Crystal	Space group	System	Functional	Remark	Huang-Rhys parameter for charge state +1, from the relaxed geometry of charge state 0
zinc telluride ZnTe	F-43m, No. 216	missing Te atom, net spin 1 μB at charge +1 and 0 μB at charge 0	DD-r2SCAN	one charge is never the lowest (negative U); one vibration describes it poorly; from an extrapolated curve; such values missed their lab check	100